Ca1 O6 Pb1 Sn2 (No. 25), P = 3 GPa by r²SCAN -> V/N 13.2 Å3/atom
Co4 Mn2 Pd3 (No. 12) by PET-OMat-S (machine-learned potential) -> formation enthalpy 0.04 eV/atom
Sn2MgO3 (Pmn21), +2% biaxial strain in the (001) plane by HSE -> electron effective mass 0.46 m0
Al3N2As (I-4m2), -0.75% biaxial strain in the (001) plane by LDA -> N(E) within ~0.2 eV of EF 0.097 states/eV per atom